Simulation summary

At the r2SCANh level, monoclinic Os3Ca2O8 [Cm] shows a theoretical energy band gap of 1.23 eV. At the HSE06 level, rhombohedral Y5Tl3O12 [R-3] shows a formation enthalpy of -2.52 eV per atom. According to r2SCAN, orthorhombic LiInTe2 (lithium indium telluride) [Pna2_1] has a net magnetization of 0.00 μB per atom. At the r2SCAN level, rhombohedral Cu3Te [R-3m] shows a formation enthalpy of -0.01 eV per atom. According to r2SCAN, kesterite-type ZnAg2GeS4 has a volumetric mass density of 4.66 g/cm3, a decomposition energy ΔEd (compound minus competing phases) of -19 meV/atom and a cohesive energy of 3.35 eV per atom. In the lab, ZnAg2GeS4 (tetragonal) shows a density of 4.6799 g/cm³ (calculated from X-ray lattice parameters). According to HSE06, monoclinic Al3Ga3Au4Ag2O12 [C2/m] has a theoretical minimum direct band gap of 1.98 eV, a theoretical band gap including spin-orbit coupling of 1.87 eV and a decomposition energy ΔEd (compound minus competing phases) of 12 meV/atom. According to r2SCAN, orthorhombic VTi3LaN5 [Pmmn] has a bulk modulus of 221 GPa. At the HSE06 level, cubic IrPS [P2_13] shows a theoretical minimum direct band gap of 3.21 eV, a theoretical band gap including spin-orbit coupling of 2.62 eV, a volumetric mass density of 9.46 g/cm3 and a decomposition energy ΔEd (compound minus competing phases) of 13 meV/atom. Measurements on IrPS (pyrite type) find a density of 9.4 g/cm³ (298 K, X-ray density). At the r2SCAN level, hexagonal Ta2Zr3Si3C [P6_3/mcm] shows a volumetric mass density of 8.47 g/cm3, a decomposition energy ΔEd (compound minus competing phases) of -3 meV/atom, a cohesive energy of 6.97 eV per atom and a DOS at EF of 0.18 per eV per atom. According to r2SCAN, orthorhombic Al39Ti19Zr2(100) [Pmmm] has a surface energy γ of 1.91 J m-2. At the r2SCAN level, trigonal HfCrMnO7 [P-3] shows a formation enthalpy of -2.40 eV per atom. According to r2SCAN, tetragonal BiAg7Mg8 [P4/mmm] has a theoretical energy band gap of 0.00 eV. According to r2SCAN+rVV10, tetragonal Cd2SF2 [P4_2/nmc] has a formation enthalpy of -1.79 eV per atom. At the r2SCAN+rVV10 level, BAs [R3m] shows a bulk modulus of 144 GPa. Experiment gives BAs (cubic, F-43m) a bulk modulus of 142 GPa (single crystal). At the r2SCAN level, L10 PdNi [P4/mmm] shows a formation enthalpy of 0.04 eV per atom. At the r2SCAN+U level, trigonal Nb2Mn4O9 [P-3c1] shows a formation enthalpy of -2.53 eV per atom.